## LaYAl2O6 [R32], (0001) biaxial strain, ε = +1.2%
PBEsol results
strain normal to the (0001) plane: -0.586 %